At the HSE06 hybrid DFT level, a Si dangling bond (backed by two Si and one Ge, a centre of the Pb family) near the interface of SiO2/Si0.5Ge0.5(001) strained to Si (0.9 Å into the Si0.5Ge0.5 from interface 1, total charge 0, reaction: Si• + HF → Si-F + H) (remark: one path at one site in one model; the released atom ends up bonded, not free; an end point may not be fully relaxed; more than one step, with one saddle converged; not checked against measurements) shows a TS energy referenced to the separated reactants, neutral dangling bond and gas-phase HF of 1.28 eV.